Simulation summary

Task: estimate the DFT (r2SCAN) result for orthorhombic Zr2CdN [Cmcm].
Answer: compression modulus 133 GPa

Task: estimate the hybrid DFT (HSE06) result for monoclinic Ba(N3)Cl [P21/m].
Answer: calculated energy gap 5.41 eV

Task: estimate the r²SCAN+rVV10 result for monoclinic ZnAl2Se2S2 [C2].
Answer: formation energy from the elements -1.08 eV/atom

Q: What does DFT (r2SCAN) give for tetragonal BaTi4O6 [P4/mmm] (remark: the magnetic order is undecided)?
A: The max. atomic moment is 0.31 μB, the magnetic polarization J is 0.03 T, the magnitude of the spin polarisation P at the Fermi energy is 35 % and the energy gain of the FM state over the most stable alternative spin configuration is -4 meV per magnetic atom.

Task: estimate the DFT (r2SCAN) result for orthorhombic TiTa2C3 [Immm].
Answer: modulus of rigidity (G) 230 GPa and elastic modulus (E) 556 GPa

Q: What does DFT (r2SCAN) give for orthorhombic KGe2N3 [Cmc21]?
A: The net magnetization is 0.00 μB per atom.

Task: estimate the DFT (r2SCAN) result for interstitial H in L12 scandium trialuminide [Pm-3m].
Answer: H–host binding energy for a single guest atom -0.74 eV, volume change on inserting one H atom 2.6 Å3 and change in total magnetic moment of the cell on adding one H atom 0.00 μB

Task: estimate the DFT (r2SCAN) result for hexagonal Ti3Pb [P63/mmc].
Answer: formation energy from the elements -0.14 eV/atom